Computed values

monoclinic NaErO$_{2}$ (sodium erbium oxide) in C2/c, interstitial oxygen ($\mathrm{O_{i}}$), under the most favorable growth conditions for the defect by r2SCAN with HSE06 band edges → formation energy with Fermi level in mid gap 2.07 eV
tetragonal Ta-Mn compound Ta$_{5}$Mn in P4/mmm, (110) surface, Ta$_{5}$Mn termination above Ta$_{5}$Mn by r2SCAN meta-GGA → work function 4.69 eV
cubic ordered Mg$_{0.25}$Hg$_{0.75}$Se in P$\bar{4}$3m, magnesium vacancy (VMg), under the most favorable growth conditions for the defect by r2SCAN+rVV10 with HSE06 band edges (remark: further charges may be stable) → formation energy with Fermi level at valence band top (charge +4) 0.38 eV, formation energy with Fermi level at valence band top (charge +3) 0.61 eV, formation energy with Fermi level at valence band top (charge +2) 0.61 eV, formation energy with Fermi level at valence band top (charge 0) 1.40 eV, formation energy with Fermi level at valence band top (charge -1) 2.28 eV, formation energy with Fermi level at valence band top (charge -2) 2.33 eV
Rb2Zn2AsP in P-6m2, P vacancy by HSE06 hybrid DFT (remark: further charges may be stable) → transition level above valence band (+1/0) 1.16 eV, transition level below conduction band (+1/0) 0.02 eV
Y$_{2}$ZnSe$_{4}$ spinel, selenium vacancy (VSe), under the most favorable growth conditions for the defect by r2SCAN+rVV10 with HSE06 band edges (remark: further charges may be stable) → formation energy with Fermi level in mid gap 0.60 eV
monoclinic Tm$_{4}$O$_{4}$(BO$_{3}$)Cl in P2$_{1}$/c, oxygen vacancy (VO), at (0.08, 0.62, 0.59) on a 4e lattice site by r2SCAN with HSE06 band edges (remark: further charges may be stable) → emission width at 300 K (hole capture at charge +1) 0.71 eV
tetragonal Ir-Sn compound Ir$_{5}$Sn$_{7}$ in I4mm, (211) surface, a half layer of Sn termination above IrSn$_{2}$ by r2SCAN meta-GGA → work function 4.55 eV
orthorhombic Sr$_{3}$SnAs$_{4}$ (strontium tin arsenide) in Pnma, oxygen replacing arsenic (OAs), 4c site at fractional coordinates (0.18, 0.25, 0.79), growth optimized for forming this defect by r2SCAN+rVV10 with HSE06 band edges → formation energy with Fermi level in mid gap 1.09 eV